Simulation summary

HSE06 on r2SCAN+rVV10 geometries gives HfS2 (P-3m1) with Ta on 11.1% of the Hf sites (1.7×10²¹ cm⁻³) (bulk layered crystal, periodic array of neutral dopants, at the undoped r2SCAN+rVV10 lattice, no spin-orbit coupling) (remark: not checked against measurements; its carriers are neither clearly free nor bound) a mean energy of the 2nd-lowest spin-minority Ta d-like level in the CB above the VB edge of 3.99 eV, a minimum of the second-lowest minority-spin Ta d-derived conduction-band level relative to the valence band maximum of 3.91 eV, a second-lowest minority-spin Ta-d level in the conduction band, top edge vs. VBM of 4.07 eV, an electron occupancy of the next-to-lowest minority-spin Ta d level lying in the conduction band of 0.0 % and a Ta-projected weight of the second-lowest minority-spin Ta d level in the conduction band of 34 %.